1. cubic MgO4Ti2, under an applied pressure of 2.5 GPa: SevenNet-l3i5 (machine-learned potential) volume 11.0 Å³/atom
2. lanthanum manganese hafnium oxide La2MnHfO6 [#123], under an applied pressure of 3 GPa: DFT (PBEsol) volume 12.4 Å³/atom
3. CdZnSSe [R3m], -0.5% biaxial strain in the (0001) plane: Stillinger-Weber (force field) volume 23.4 Å³/atom
4. InBAsP [R3m]: DFT (PBE) volume 19.6 Å³/atom
5. BBiO4 [#82]: revPBE volume 15.4 Å³/atom
6. yttrium tantalum niobium oxide Y2TaNbO8 [#3]: DFT (PBEsol) volume 12.1 Å³/atom
7. BiSbSeTe2 [#160]: MACE-MPA-0+D3(BJ) (machine-learned potential) volume 31.0 Å³/atom
8. hafnium titanium niobium nitride HfTi3NbN5 [#107]: DFT (PBEsol) volume 10.0 Å³/atom
9. intermetallic RhNi5Cu2Al8 [#65]: DFT (PBEsol) volume 12.2 Å³/atom
10. strontium titanium oxide Sr4Ti3O10 [#139]: rigid-ion Morse (force field) volume 12.8 Å³/atom
11. Nb4CrN5 [C2/m]: PET-OMat-S (machine-learned potential) volume 10.6 Å³/atom
12. magnesium cadmium zinc oxide Mg2CdZnO4 [#160]: WC volume 10.4 Å³/atom